| Crystal | Symmetry | Functional | Remark | Result |
|---|---|---|---|---|
| ZnTeO₄ | P2/c | HSE06 hybrid DFT | - | calculated band gap Eg 2.71 eV |
| PZT 80/20 | Cm | r2SCAN meta-GGA | - | self-trapped electron level depth 1.83 eV; energy gain on self-trapping of an excess electron 0.77 eV |
| cesium fluorosilicate(111) slab | Fm3̄m | r2SCAN meta-GGA | - | surface energy σ 0.12 J/m² |
| HfNb3Re2B4 | Amm2 | r2SCAN meta-GGA | - | modulus of elasticity in shear 204 GPa; modulus of elasticity 495 GPa |
| Mg₃In₂₈CrN₃₂ | P3m1 | r2SCAN meta-GGA | - | electronic dielectric constant 8.41; lowest Γ-point optical vibrational wavenumber 56 cm^-1; highest optical phonon frequency for q → 0 including the nonanalytic term 811 cm^-1 |
| LiBe2BO4 | I-4 | r2SCAN meta-GGA | - | theoretical density 3.00 g/cc; energy above the convex hull of competing phases 90 meV/atom; cohesive energy 6.02 eV/atom |
| MgTi₄VC₄N₂ | P3̄m1 | r2SCAN meta-GGA | - | site magnetic moment (max.) 0.10 μ_B; saturation magnetic polarisation Js 0.01 T; magnitude of the spin polarization at the Fermi level 9 % |
| Fe₂Co₃NiAl₂ | Pn3̄m | r2SCAN meta-GGA | - | heat of formation -0.40 eV/atom |
| Ca₇Mn₈Si₁₇O₄₈(11̄0) slab | P1 | r²SCAN+U | - | surface energy σ 0.88 J/m² |
| Sc3Ti4WN8 | Cm | r2SCAN meta-GGA | - | bulk modulus B 265 GPa |
| LiCa₃ErO₅ | I4̄ | r2SCAN meta-GGA | 4f moments left out | net magnetic moment μ 0.00 Bohr magnetons per atom |
| Ag2HgGeSeS3 | Cm | HSE06 hybrid DFT | - | calculated Eg^dir 1.06 eV; calculated fundamental gap including spin–orbit effects 1.05 eV; theoretical density 5.71 g/cc; energy above the convex hull of competing phases 14 meV/atom |